Calculated properties

R3m InGaZnO4 with 11.1% of the In atoms replaced by La (1.4×10²¹ cm⁻³) (gallium and zinc occupying different crystal layers, neutral dopant superlattice, r2SCAN cell parameters of the undoped host, SOC excluded) was studied in HSE06 on r2SCAN geometries (remark: not checked against measurements), where its cell volume times rms matrix element of the dopant potential between conduction states separated by 0.73 Å⁻¹ and lying 1.51 eV from the band edge equals 20 eV Å³. Within r2SCAN, cubic In2O3 (space group Ia-3) in which Ta replaces 1.56% of the In atoms (4.8×10²⁰ cm⁻³) (charge-neutral periodic doping, site bonded to 6 oxygen atoms, cell fixed to the undoped r2SCAN lattice, dopant site symmetry 2, no spin-orbit interaction) (remark: not checked against measurements; another form is close in energy, and other methods may prefer it) is found to have a cell volume times rms matrix element of the dopant potential between conduction states separated by 0.54 Å⁻¹ and lying 0.99 eV from the band edge of 47 eV Å³. Within TASK on r2SCAN geometries, 2H-CdSe (P6₃mc) with I substituting for 2.78% of the Se, 4.9×10²⁰ cm⁻³ (ordered doping with neutral centers, lattice parameters constrained to undoped r2SCAN+rVV10 values, excluding spin-orbit coupling) (remark: not checked against measurements) is found to have a cell volume times rms matrix element of the dopant potential between conduction states separated by 0.45 Å⁻¹ and lying 0.98 eV from the band edge of 26 eV Å³. Within HSE06 on r2SCAN geometries, cubic SrTiO3 (Pm-3m) with H on 4.17% of the O sites (2.1×10²¹ cm⁻³) (periodic array of neutral dopants, at the undoped r2SCAN lattice, no spin-orbit coupling) (remark: not checked against measurements) is found to have a cell volume times rms matrix element of the dopant potential between conduction states separated by 0.80 Å⁻¹ and lying 0.09 eV from the band edge of 5 eV Å³. Within TASK on r2SCAN geometries, MgZnO2 in space group Pmc2₁ doped to 2.6×10²¹ cm⁻³ with Ga on the Mg sublattice (12.5% of sites) (periodically doped ordered alloy, neutral impurities, r2SCAN cell parameters from before doping, excluding SOC) (remark: not checked against measurements) is found to have a cell volume times rms matrix element of the dopant potential between conduction states separated by 0.96 Å⁻¹ and lying 1.88 eV from the band edge of 73 eV Å³. Within r2SCAN, α-Ga2O3 (R-3c) with Nb on 1.56% of the Ga sites (6.5×10²⁰ cm⁻³) (periodic array of neutral dopants, at the undoped r2SCAN lattice, no spin-orbit coupling) (remark: not checked against measurements; dopant states pin the Fermi level, so the carrier count is an estimate) is found to have a cell volume times rms matrix element of the dopant potential between conduction states separated by 0.59 Å⁻¹ and lying 1.04 eV from the band edge of 34 eV Å³. Within r2SCAN on r2SCAN+rVV10 geometries, Te-doped 2H-MoS2 (P63/mmc) with 2.08% of S sites substituted (7.7×10²⁰ cm⁻³) (layered bulk crystal, periodic neutral dopants, pristine r2SCAN+rVV10 cell, no SOC) (remark: not checked against measurements) is found to have a cell volume times rms matrix element of the dopant potential between conduction states separated by 1.32 Å⁻¹ and lying 0.00 eV from the band edge of 53 eV Å³. Within TASK on r2SCAN geometries, Ge-substituted diamond (Fd-3m, Ge/(Ge+C) = 3.12%, Ge content 5.5×10²¹ cm⁻³) (neutral dopants on a regular lattice, r2SCAN cell of the dopant-free crystal, SOC off) (remark: not checked against measurements) is found to have a cell volume times rms matrix element of the dopant potential between conduction states separated by 1.25 Å⁻¹ and lying 0.34 eV from the band edge of 25 eV Å³.